Crystal & Symmetry & System & Theory & Remark & Result \\
\hline
Se & - & (001) film, about 11 Å thick, with S for the outermost Se & HSE06+D3(BJ) & - & density of electronic states g(E) within roughly 0.2 eV on either side of the Fermi level 0.135 states/eV per atom \\
V3Ti2C4 & C2/m & (001) slab, film thickness 19.0 Å & HSE06 hybrid DFT & doubtful: it includes the strain energy of another functional's geometry & surface energy σ 2.4 J/m² \\
PtSnS2Se2 & C2 & point defect Ga_Sn, with 12.5% gallium & DFT-LDA & - & calculated HOMO-LUMO gap 0.000 eV \\
Y8SiTe3Se3 & R-3m & neutral point defect Te_Se, 30-atom supercell, referenced to the pure elements & MACE-MPA-0 (machine-learned potential) & - & formation energy 1.1 eV \\
BaAgP & P63/mmc & (11-20) surface, 8.9 Å film & r2SCAN+SOC & - & electron affinity 2.5 eV \\
Al6Ni2Au3PtZr4Hf2 & Cm & - & MGGAC & - & density of electronic states g(E) within roughly 0.4 eV on either side of the Fermi level 0.464 states/eV per atom \\
ordered Ga0.75Al0.25As & P3m1 & (11-20) slab, film thickness 8.0 Å & SevenNet-0 (machine-learned potential) & - & surface energy σ 0.5 J/m² \\
ZnFe4Hf5 & P4/mmm & (110) slab, film thickness 8.8 Å & HSE06 hybrid DFT & - & density of electronic states g(E) within roughly 0.2 eV on either side of the Fermi level 0.551 states/eV per atom \\
Ga3AlN2As2 & Cm & (010) surface, 5.3 Å film & DFT (PBEsol) & - & electron affinity 4.4 eV \\
Co3SrGe2 & P6/mmm & point defect Cu_Co, 1/18 substitution & HSE06 hybrid DFT & - & density of electronic states g(E) within roughly 0.4 eV on either side of the Fermi level 0.296 states/eV per atom \\
In2SeS & P63mc & - & r2SCAN+D3(BJ) & - & directionally averaged hole effective mass (harmonic mean) 0.283 m₀ \\
InAgSr3 & Cmcm & (001) slab, film thickness 11.3 Å & r2SCAN meta-GGA & - & average nearest-neighbour interatomic distance 3.291 Å; film thickness t from the outermost nuclear positions 8.649 Å; shortest nearest-neighbor distance 3.136 Å \\